First-principles data

## interstitial C near the nitrided SiO2/4H-SiC(11-20) interface, 0.9 Å into 4H-SiC from interface 2, bonded to 1 C + 2 Si at charge +2 and to 4 Si at charge -2
DFT (r2SCAN) results
remark: one site in one model; shallow levels aren't counted; the defect moves or rebonds away from this site
favored charge state with the Fermi energy at the 4H-SiC VBM: 1 e
stable charge state for E_F at the 4H-SiC conduction band minimum: -2 e